* NaLi$_{5}$Sn$_{4}$ intermetallic (No. 160), relaxed using the r2SCAN functional: LAK ρ₀λ product along a (constant mean free path approximation) 34.4 ×10⁻¹⁶ Ω m², ρλ along the c axis at constant λ 37.5 ×10⁻¹⁶ Ω m², resistivity scaling figure of merit ρλ (constant-λ approximation, from orientation-averaged σ) 35.4 ×10⁻¹⁶ Ω m²
* gas-phase dissociation SbH2(SiMe3) → SbH(SiMe3) + H: CCSD(T)//ωB97X-D3(BJ) (remark: not checked against measurements) D_0 2.77 eV
* reactant complex of the gas-phase abstraction Ru(dmpd)2 + OH → Ru(CH3C(CH2)CHC(CH2)CH2)(dmpd) + H2O, doublet; dmpd: 2,4-dimethylpentadienyl: ωB97X-D3(BJ) ΔS(298 K, 1 bar) relative to separated reactants -126.4 J/(mol K), r_Ru–O (extra reactant–reactant bond) 1.96 angstrom, Mayer bond order (MBO) of the additional Ru–O bond linking the reactants 0.93, sum of Hirshfeld charges on the atoms of the first reactant 0.26 e, spin density summed over the first reactant's atoms 0.80
* 3C-SiC, ($\mathrm{V_{C}}$–$\mathrm{V_{C}}$) defect complex, 3C polytype, charge +1, spin 1/2, about Cs symmetry, nucleus: C with 4 Si at 1.87 to 1.90 Å, 1.87 Å from the atom with the most spin, mean of 2 alike, the higher in isotropic coupling's size of 2 such: DD-PBE0 on HSE06 geometries isotropic ¹³C hyperfine coupling constant 25.2 MHz, dipolar ¹³C hyperfine coupling constant T (A∥ = a$_{iso}$ + 2T) 5.67 MHz, Voronoi atomic spin population ρ 0.057 electrons